Computed values

- Rb6H4IBr in C2/m, #12: PBEsol Hill shear modulus 7.03 GPa, Hill-averaged Young's modulus 17.43 GPa, isotropic Poisson ratio (VRH) 0.241, polycrystalline longitudinal elastic wave velocity vl 2.567 km/s, speed of sound (shear waves, polycrystal) 1.500 km/s
- Ti3TaMoAl in I4/mmm: PET-MAD-S 1.6 (machine-learned potential) Hill shear modulus 27.10 GPa, Hill-averaged Young's modulus 76.11 GPa, stiffness matrix element C11 198.7 GPa, stiffness matrix element C12 84.80 GPa, stiffness matrix element C13 113.5 GPa, stiffness matrix element C33 170.7 GPa
- YBaNO in P4/mmm, #123: MACE-MPA-0 (machine-learned potential) Hill shear modulus 59.45 GPa, Hill-averaged Young's modulus 148.8 GPa, stiffness matrix element C11 197.4 GPa, stiffness matrix element C12 68.27 GPa, stiffness matrix element C13 57.38 GPa, stiffness matrix element C33 148.6 GPa
- Ti2NP in P63/mmc, #194: PET-OMat-S (machine-learned potential) Hill shear modulus 123.5 GPa, Hill-averaged Young's modulus 304.4 GPa, stiffness matrix element C11 304.7 GPa, stiffness matrix element C12 95.22 GPa, stiffness matrix element C13 141.9 GPa, stiffness matrix element C33 352.6 GPa
- Cs5F4I in C2/m, #12: PET-MAD-S 1.6 (machine-learned potential) Hill shear modulus 6.68 GPa, Hill-averaged Young's modulus 16.85 GPa, isotropic Poisson ratio (VRH) 0.261, polycrystalline longitudinal elastic wave velocity vl 2.198 km/s, speed of sound (shear waves, polycrystal) 1.250 km/s, elastic Debye temperature θD 128.1 K
- NaBrCl2 in P63/mmc, #194: PBEsol Hill shear modulus 2.62 GPa, Hill-averaged Young's modulus 7.42 GPa, stiffness matrix element C11 14.54 GPa, stiffness matrix element C12 8.37 GPa, stiffness matrix element C13 15.14 GPa
- In4AlP5 in R3m: PET-OMAD-S (machine-learned potential) Hill shear modulus 32.55 GPa, Hill-averaged Young's modulus 84.31 GPa, stiffness matrix element C11 118.1 GPa, stiffness matrix element C12 46.38 GPa, stiffness matrix element C13 39.92 GPa, stiffness matrix element C33 128.4 GPa
- ordered Mg1.5Zn0.5SnO4 in R-3m, #166: rigid-ion Morse (force field) Hill shear modulus 49.22 GPa, Hill-averaged Young's modulus 133.2 GPa, stiffness matrix element C11 249.6 GPa, stiffness matrix element C12 113.6 GPa, stiffness matrix element C13 87.98 GPa, stiffness matrix element C33 276.2 GPa
- ZnRuCa in Imma, #74: PET-OMAD-S (machine-learned potential) Hill shear modulus 46.68 GPa, Hill-averaged Young's modulus 121.3 GPa, isotropic Poisson ratio (VRH) 0.299, polycrystalline longitudinal elastic wave velocity vl 4.993 km/s, speed of sound (shear waves, polycrystal) 2.675 km/s, elastic Debye temperature θD 342.4 K
- AlNiH6 in R-3, #148: PET-OMat-S (machine-learned potential) Hill shear modulus 38.32 GPa, Hill-averaged Young's modulus 84.08 GPa, stiffness matrix element C11 80.14 GPa, stiffness matrix element C12 -1.90 GPa, stiffness matrix element C13 14.90 GPa, stiffness matrix element C33 104.3 GPa
- NbZnLaCaO6 in P1, #1: r2SCAN Hill shear modulus 57.61 GPa, Hill-averaged Young's modulus 153.8 GPa, isotropic Poisson ratio (VRH) 0.335, polycrystalline longitudinal elastic wave velocity vl 6.338 km/s, speed of sound (shear waves, polycrystal) 3.157 km/s
- ordered SnS0.25Se0.5Te0.25 in Cmmm, #65: PBEsol Hill shear modulus 29.54 GPa, Hill-averaged Young's modulus 74.95 GPa, isotropic Poisson ratio (VRH) 0.269, polycrystalline longitudinal elastic wave velocity vl 3.892 km/s, speed of sound (shear waves, polycrystal) 2.188 km/s, elastic Debye temperature θD 242.6 K
- Ca2PtPd in P4/mmm: PET-OMat-S (machine-learned potential) Hill shear modulus 23.47 GPa, Hill-averaged Young's modulus 62.59 GPa, stiffness matrix element C11 93.35 GPa, stiffness matrix element C12 57.89 GPa, stiffness matrix element C13 49.06 GPa, stiffness matrix element C33 73.64 GPa
- Ti6AlSn in P4/mmm: PET-OMAD-S (machine-learned potential) Hill shear modulus 35.89 GPa, Hill-averaged Young's modulus 96.76 GPa, stiffness matrix element C11 125.3 GPa, stiffness matrix element C12 96.76 GPa, stiffness matrix element C13 94.96 GPa, stiffness matrix element C33 129.8 GPa
- HfTa3Ga4Sb4 in I4mm: PET-MAD-S 1.6 (machine-learned potential) Hill shear modulus 76.68 GPa, Hill-averaged Young's modulus 185.0 GPa, stiffness matrix element C11 247.4 GPa, stiffness matrix element C12 3.05 GPa, stiffness matrix element C13 59.93 GPa, stiffness matrix element C33 205.7 GPa
- RhTaGe in F-43m, #216: LDA Hill shear modulus 78.40 GPa, Hill-averaged Young's modulus 209.3 GPa, stiffness matrix element C11 284.3 GPa, stiffness matrix element C12 174.8 GPa, stiffness matrix element C44 99.72 GPa
- Zn4BeSe3Te2 in Imm2, #44: PET-OMat-S (machine-learned potential) Hill shear modulus 27.76 GPa, Hill-averaged Young's modulus 70.81 GPa, isotropic Poisson ratio (VRH) 0.276, polycrystalline longitudinal elastic wave velocity vl 4.168 km/s, speed of sound (shear waves, polycrystal) 2.320 km/s, elastic Debye temperature θD 264.6 K
- ordered K1.5Na0.5N2Cl in Cm, #8: PET-MAD-S 1.6 (machine-learned potential) Hill shear modulus 12.00 GPa, Hill-averaged Young's modulus 29.95 GPa, ω_max(Γ) of the simulation cell 1946 cm^-1, excess enthalpy over a mechanical mixture of C2/m K2N2Cl and C2/m Na2N2Cl 13.41 meV per atom, isotropic Poisson ratio (VRH) 0.248, polycrystalline longitudinal elastic wave velocity vl 4.195 km/s
- AuKCl2 in P63/mmc, #194: PBEsol Hill shear modulus 1.45 GPa, Hill-averaged Young's modulus 4.15 GPa, stiffness matrix element C11 11.55 GPa, stiffness matrix element C12 7.51 GPa, stiffness matrix element C13 10.70 GPa
- CdPbSeTe in R3m, #160: PET-OMAD-S (machine-learned potential) Hill shear modulus 21.22 GPa, Hill-averaged Young's modulus 55.76 GPa, stiffness matrix element C11 75.65 GPa, stiffness matrix element C12 35.17 GPa, stiffness matrix element C13 38.40 GPa, stiffness matrix element C33 74.73 GPa
- Pt2CuZn in Pmmm: MACE-MPA-0 (machine-learned potential) Hill shear modulus 63.03 GPa, Hill-averaged Young's modulus 168.6 GPa, isotropic Poisson ratio (VRH) 0.337, polycrystalline longitudinal elastic wave velocity vl 4.119 km/s, speed of sound (shear waves, polycrystal) 2.042 km/s, elastic Debye temperature θD 281.4 K
- FeLaF6 in Fm-3m, #225: CAM-B3LYP Hill shear modulus 30.24 GPa, Hill-averaged Young's modulus 80.77 GPa, stiffness matrix element C11 202.7 GPa, stiffness matrix element C12 21.19 GPa, stiffness matrix element C44 11.31 GPa, maximum atom-resolved spin moment 4.290 μB
- Ti2WC2Si in P3m1: PET-MAD-S 1.6 (machine-learned potential) Hill shear modulus 115.4 GPa, Hill-averaged Young's modulus 288.0 GPa, stiffness matrix element C11 303.5 GPa, stiffness matrix element C12 102.1 GPa, stiffness matrix element C13 145.6 GPa, stiffness matrix element C33 327.4 GPa
- VMnF6 in R-3, #148: PET-OMat-S (machine-learned potential) Hill shear modulus 12.48 GPa, Hill-averaged Young's modulus 27.51 GPa, stiffness matrix element C11 27.35 GPa, stiffness matrix element C12 -10.45 GPa, stiffness matrix element C13 12.46 GPa, stiffness matrix element C33 51.78 GPa
- Ga3Mg in Pm-3m, #221: PET-OMAD-S (machine-learned potential) Hill shear modulus 12.41 GPa, Hill-averaged Young's modulus 34.56 GPa, stiffness matrix element C11 73.52 GPa, stiffness matrix element C12 43.82 GPa, stiffness matrix element C44 11.00 GPa, isotropic Poisson ratio (VRH) 0.393
- SnCaKRbO4 in P2/m, #10: MACE-MPA-0+D3(BJ) (machine-learned potential) Hill shear modulus 46.97 GPa, Hill-averaged Young's modulus 117.5 GPa, ω_max(Γ) of the simulation cell 518.1 cm^-1, excess enthalpy over a mechanical mixture of P2/m K2CaSnO4 and P2/m Rb2CaSnO4 -9.754 meV per atom, isotropic Poisson ratio (VRH) 0.250, polycrystalline longitudinal elastic wave velocity vl 5.508 km/s
- CsGeSbBr6 in P312: PET-OMAD-S (machine-learned potential) Hill shear modulus 4.38 GPa, Hill-averaged Young's modulus 11.76 GPa, stiffness matrix element C11 20.41 GPa, stiffness matrix element C12 11.11 GPa, stiffness matrix element C13 8.64 GPa, stiffness matrix element C33 16.34 GPa
- ordered Cd0.75Zn0.25Te in Pmm2, #25: Stillinger-Weber (force field) Hill shear modulus 20.08 GPa, Hill-averaged Young's modulus 52.44 GPa, isotropic Poisson ratio (VRH) 0.306, polycrystalline longitudinal elastic wave velocity vl 3.509 km/s, speed of sound (shear waves, polycrystal) 1.855 km/s, elastic Debye temperature θD 193.5 K
- Ca2MgNBi in P4/mmm, #123: PET-OMat-S (machine-learned potential) Hill shear modulus 43.56 GPa, Hill-averaged Young's modulus 104.5 GPa, stiffness matrix element C11 110.1 GPa, stiffness matrix element C12 19.11 GPa, stiffness matrix element C13 40.95 GPa, stiffness matrix element C33 100.5 GPa
- WZr5C3 in P3m1, #156: MACE-MPA-0 (machine-learned potential) Hill shear modulus 50.87 GPa, Hill-averaged Young's modulus 133.6 GPa, stiffness matrix element C11 249.5 GPa, stiffness matrix element C12 66.57 GPa, stiffness matrix element C13 67.67 GPa, stiffness matrix element C33 181.5 GPa
- W2TaZrSi2 in Fmm2, #42: MACE-MPA-0 (machine-learned potential) Hill shear modulus 110.9 GPa, Hill-averaged Young's modulus 286.6 GPa, isotropic Poisson ratio (VRH) 0.292, polycrystalline longitudinal elastic wave velocity vl 5.556 km/s, speed of sound (shear waves, polycrystal) 3.013 km/s, elastic Debye temperature θD 399.2 K
- Al3VO4Cl4 in Fmm2: MACE-MPA-0+D3(BJ) (machine-learned potential) Hill shear modulus 21.48 GPa, Hill-averaged Young's modulus 52.73 GPa, isotropic Poisson ratio (VRH) 0.228